First-principles data

compound & system & functional & remark & O-O bond distance [Å] & O-Ge bond distance [Å] & vertical position with respect to the top non-H surface atom prior to adsorption [Å] \\
\hline
α-cristobalite SiO2(101) with 4.9 single silanols per nm² & O atom (in GeH3O3; bonded to O and Ge) of the adsorbed product of the step O-GeH3* + O3 → O-GeH2(OOOH)* (earlier: Ge2H6 binds at O-H and loses GeH3 as GeH4; GeH3 = germyl), coverage 0.61 per nm² & r2SCAN+rVV10 & the product may have lower forms & 1.45 & 1.80 & 2.1 \\